Computed values

* NaAg4Br5 (I4/mmm), -0.8% biaxial strain in the (001) plane: MGGAC calculated lowest direct bandgap 3.205 eV
* iron metagermanate (Pmma, No. 51): HSE maximum local spin moment 3.556 Bohr magnetons
* Ca2ScO3Cl (P4/nmm): r²SCAN wavenumber of the lowest-lying optical phonon at the Brillouin zone centre (negative if imaginary) -113.7 cm-1, mean high-frequency relative permittivity 3.639, long-wavelength index of refraction (isotropic average) 1.907, optical anisotropy Δn (ne − no) -0.003
* barium copper oxide Ba2CuO3 (Immm, No. 71), +0.75% (001) biaxial strain: HSE calculated electronic band gap 0.00 eV
* cupric oxide (P4_2/mmc, No. 131), +3% (100) biaxial strain: r2SCAN+rVV10 density of electronic states g(E) within roughly 0.2 eV on either side of the Fermi level 0.565 states/eV per atom, Fermi-surface average of vF 2.893 10⁵ m/s, total energy per atom referenced to zero strain 18.19 meV per atom, mean in-plane stress (negative in compression) 9.386 GPa
* La2Ag3NiAl2 (P3m1), on the lattice of La2Pd3NiAl2: r²SCAN average nearest-neighbor distance 2.671 Å, mean distance between the silver site and the 10 closest atoms 2.889 Å
* Zn3HgS3Te (Pmm2, No. 25): PBEsol+D3(BJ) (remark: doubtful: it includes the strain energy of another functional's geometry) ΔEf -0.55 eV atom⁻¹
* copper titanium telluride Cu4TiTe4 (I-42m, No. 121): PET-OMAD-S (machine-learned potential) average volume per atom 23.2 Å^3/atom
* yttrium thallium sulfide YTlS2 (R-3m, No. 166), with the lattice vectors of YTlSe2: GGA-PBEsol wavenumber of the lowest-lying optical phonon at the Brillouin zone centre (negative if imaginary) 32.21 cm-1, mean high-frequency relative permittivity 7.007, long-wavelength index of refraction (isotropic average) 2.647, optical anisotropy Δn (ne − no) 0.112
* InGaAl2P4 (P-42m): MS0 ΔEf -0.56 eV atom⁻¹
* titanium vanadium molybdenum nitride Ti2VMoN2 (Imm2, No. 44): TM density of electronic states g(E) within roughly 0.2 eV on either side of the Fermi level 0.699 states/eV per atom
* magnesium zinc selenide MgZn2Se3 (P6_3mc, No. 186): HSE calculated lowest direct bandgap 2.677 eV
* intermetallic FeCoSn4 (I422, No. 97): WC total magnetic moment per atom 0.34 μB per atom
* Ba2SeH2 (I4/mmm, No. 139): GGA-PBEsol θD^el 222.3 K
* Cs4Au2SbP (Amm2, No. 38): HSE calculated lowest direct bandgap 1.667 eV
* NaCa2PO (P4/mmm, No. 123): B3PW91 calculated electronic band gap 2.27 eV
* BeSiBiSb (Cc): HISS+SOC average volume per atom 25.3 Å^3/atom
* Cs2K2OAt2 (I4/mmm, No. 139): GGA-PBEsol (remark: doubtful) static εr 7.4
* cesium thallium bromide Cs4TlBr5 (I4, No. 79), +0.5% (001) biaxial strain: LDA calculated electronic band gap 3.60 eV
* BeHgZn2S4 (R3m), -1.5% uniaxial strain along [1-100]: r²SCAN static εr 11.0
* tantalum cobalt boride TaCo2B2 (I4/mmm, No. 139), -1.5% (110) biaxial strain: HSE03 average volume per atom 9.2 Å^3/atom
* HfNb3C4 (Pm-3m): r²SCAN length of lattice vector a 4.517 Å, mass per unit volume 9.106 g/cm³, average nearest-neighbor distance 2.258 Å
* K3Ga3SeS2Te3 (P1, No. 1): r2SCAN+D3(BJ) bulk modulus K 35 GPa
* Cd3S2Se (Immm, No. 71): r²SCAN ΔEf -0.71 eV atom⁻¹